{"compound": "Ca2HfZrAs4", "space_group": "P2/m", "method": "r²SCAN", "shear modulus [GPa]": 53.1, "elastic modulus (E) [GPa]": 130, "Poisson's ratio": 0.22, "ρ [g cm⁻³]": 5.88, "B [GPa]": 77.6, "universal anisotropy index (5G_V/GR + KV/KR − 6)": 0.57}
{"compound": "RaNiH6", "space_group": "R-3m, No. 166", "method": "r²SCAN", "conduction-band effective mass [m_0]": 0.51}